First-principles data

Crystal & Space group & System & Theory & Remark & Formation energy [eV per atom] & experimental value \\
\hline
IrCoGeO$_6$ & P$\bar{3}$1m & - & MS1 & doubtful: it includes the strain energy of another functional's geometry & -1.07 & - \\
MnCoZn2 & I4/mmm & - & PBEsol & - & -0.03 & - \\
Zn$_2$Se$_3$O & Pn$\bar{3}$m & - & PBEsol & - & 0.12 & - \\
TiAuAl & P$\bar{6}$m2 & - & PBEsol & - & -0.50 & - \\
BaAg$_4$Zn$_4$ & I4/m & - & r2SCAN+SOC & doubtful: it includes the strain energy of another functional's geometry & -0.12 & - \\
LaAu6 & C2/c & - & r2SCAN & - & -0.49 & - \\
NbMo$_2$SSe$_5$ & Cm & - & PET-OMAD-S (machine-learned potential) & doubtful: it includes the strain energy of another functional's geometry & -0.83 & - \\
ZrCoZn$_4$ & Pmma & - & r2SCAN+rVV10 & - & -0.19 & - \\
lead selenide (PbSe) & P6$_3$/mmc & - & PET-OMAD-S (machine-learned potential) & - & -0.49 & PbSe (cubic, Fm-3m): formation enthalpy = -103 kJ/mol \\
ScInN2 & Pmc21 & - & LAK & doubtful: it includes the strain energy of another functional's geometry & -1.01 & - \\
MgSnSi$_2$O$_6$ & R3 & nanosheet, 1 layer thick & rev-vdW-DF2 & - & -2.47 & - \\
Pd$_3$NiGa$_4$ & R3 & - & PBEsol & - & -0.61 & - \\
SrBiO2Cl & P21/m & - & MACE-MPA-0 (machine-learned potential) & - & -2.18 & - \\
SrMgC$_4$ & C2/m & - & BEEF-vdW & doubtful: it includes the strain energy of another functional's geometry & 0.02 & - \\
FePdAl$_2$ & P4/mmm & - & BEEF-vdW & doubtful: it includes the strain energy of another functional's geometry & -0.62 & - \\
Sc2BiSbTe6 & Cm & sheet, 1 layer & r2SCAN+rVV10 & doubtful: it includes the strain energy of another functional's geometry & -0.75 & - \\
Zn2SiO4-V & Imma & - & PBEsol & - & -2.03 & Zn2SiO4 (R-3): formation enthalpy = -1636.7 kJ/mol (298 K) \\
MoKCs$_{2}$BrCl$_{5}$ & I4mm & - & r2SCAN & - & -1.86 & - \\
Sb$_4$SiSe$_8$ & F$\bar{4}$3m & - & WC & - & -0.25 & - \\
AgZnPS$_3$O & P1 & - & LDA & doubtful: it includes the strain energy of another functional's geometry & -0.77 & - \\
Zr$_4$IrPt & P4/mcc & - & r2SCAN+SOC & doubtful: it includes the strain energy of another functional's geometry & -0.78 & - \\
Ba$_3$As$_2$Sb & P$\bar{6}$2m & - & HSE06 & - & -1.21 & - \\
In$_5$PAs$_2$Sb$_2$ & Imm2 & - & r2SCAN & - & -0.31 & - \\
W$_2$Te$_3$Se$_3$ & P$\bar{1}$ & - & PET-OMAD-S (machine-learned potential) & doubtful: it includes the strain energy of another functional's geometry & -0.12 & - \\